DFT results

In5As2Sb3 in Cm, neutral In-on-Sb antisite (site 1 of 2), 30-atom cell, from the pure elements | MACE-MPA-0 (machine-learned potential) | E_f 0.87 eV
TiRhCu4 in F-43m, neutral Ti vacancy, 24-atom cell, from the pure elements | PET-OMat-S (machine-learned potential) | E_f 3.27 eV
Ca3Au2AgIn3 in P31m, neutral Au vacancy, 27-atom cell, from the pure elements | PET-OMAD-S (machine-learned potential) | E_f 1.47 eV
LiCl2 in P-1, neutral Cl vacancy (1-fold site), Li-rich case, periodic cell with 24 atoms | WC (remark: doubtful: it includes the strain energy of another functional's geometry) | E_f -0.85 eV
UB2 in P6/mmm, neutral O interstitial, 36-atom cell, U-rich | PBEsol | E_f -0.47 eV
CoKRb2H6 in Fm-3m, neutral H self-interstitial, 40-atom supercell, elemental reference states | r²SCAN+rVV10 | E_f 1.59 eV
Zn5CdMg2O8 in P3m1, neutral Zn self-interstitial, 48-atom supercell, elemental reference states | HSE06 | E_f 1.56 eV
NiCaSb2 in P4/nmm, neutral Sb vacancy (4-fold site), 32-atom supercell, elemental reference states | HSE06 (remark: doubtful: it includes the strain energy of another functional's geometry) | E_f 2.80 eV
La3N2S in P-3m1, neutral C interstitial, 24-atom cell, from the pure elements | r²SCAN+SOC | E_f 0.84 eV
Pt2Sc2Ba in I4/mmm, neutral Sc vacancy, 25-atom supercell, elemental reference states | r2SCAN | E_f 1.58 eV
MgLa2CBi in P4/mmm, neutral B interstitial, 40-atom supercell, elemental reference states | PBEsol (remark: doubtful) | E_f 2.26 eV
MoTa3 in Fm-3m, neutral antisite Mo on the Ta sublattice (next to 4 Mo and 4 Ta), Ta-rich case, periodic cell with 32 atoms | MS0 | E_f 0.11 eV
Tl2ZrSe3 in P21/m, neutral Zr vacancy, 24-atom cell, from the pure elements | PET-OMat-S (machine-learned potential) | E_f 6.21 eV
Bi2Se3 in R-3c, neutral O interstitial, 30-atom cell, Se-rich | optB88-vdW (remark: doubtful: it includes the strain energy of another functional's geometry) | E_f -0.63 eV
InPd14Mg in P4/mmm, neutral Pd vacancy (site 1 of 5), 32-atom supercell, elemental reference states | HSE06 (remark: doubtful: it includes the strain energy of another functional's geometry) | E_f 1.52 eV
Zr2Ru12Si7 in P-6, neutral Zr interstitial, 42-atom cell, from the pure elements | PBEsol | E_f 2.99 eV
In2FeTi6 in P-62m, neutral Ti self-interstitial, 27-atom supercell, elemental reference states | LDA (remark: doubtful: it includes the strain energy of another functional's geometry) | E_f 1.38 eV
RhIr7 in Fm-3m, neutral Rh vacancy, Rh-rich case, periodic cell with 32 atoms | HSE06 (remark: doubtful: it includes the strain energy of another functional's geometry) | E_f 2.29 eV
VNaCs2F6 in R-3m, neutral F vacancy (site 1 of 2), 40-atom supercell, elemental reference states | PBEsol | E_f 5.40 eV
Al5InAs6 in P1, neutral O interstitial, 36-atom supercell, elemental reference states | PBEsol | E_f -1.66 eV
Fe4HfMg in F-43m, neutral Hf vacancy, 24-atom supercell, elemental reference states | r2SCAN (remark: doubtful) | E_f 3.23 eV
MgZn2S2Se in P3m1, neutral Mg vacancy (next to 4 S), 48-atom cell, from the pure elements | PBEsol | E_f 5.57 eV
Ba4AsSe2 in P2_1/m, neutral As vacancy, 28-atom supercell, elemental reference states | PBEsol | E_f 3.23 eV
Si8C7Ge in Pmm2, neutral Si vacancy (site 3 of 6), 64-atom supercell, elemental reference states | PET-OMAD-S (machine-learned potential) | E_f 5.84 eV
SnCdKCs in Amm2, neutral K self-interstitial, 32-atom supercell, elemental reference states | SCAN+rVV10 (remark: doubtful: it includes the strain energy of another functional's geometry) | E_f 0.59 eV
YMn8Fe4 in I4/mmm, neutral Mn vacancy (10-fold site), 26-atom cell, from the pure elements | r2SCAN (remark: doubtful: the cell may not be fully relaxed) | E_f 1.14 eV
LuY3La2O9 in P3m1, neutral Li interstitial, 45-atom supercell, elemental reference states | PBEsol | E_f 1.56 eV
PdV2 in Fd-3m, neutral H interstitial, V-rich case, periodic cell with 24 atoms | r2SCAN | E_f 0.21 eV
Ti5Si3O in P6_3/mcm, neutral O vacancy, 36-atom supercell, elemental reference states | OFR2 (remark: doubtful: it includes the strain energy of another functional's geometry) | E_f 4.84 eV
Zn4PdPt2 in I4/mmm, neutral Pd vacancy, 28-atom supercell, elemental reference states | r2SCAN | E_f 0.84 eV
YCuF6 in R-3, neutral F vacancy, 32-atom cell, from the pure elements | HSE06 (remark: doubtful: it includes the strain energy of another functional's geometry) | E_f 1.59 eV
NbZrCN in Pmm2, neutral Zr vacancy (next to 2 C and 4 N), 32-atom supercell, elemental reference states | PBEsol | E_f 4.52 eV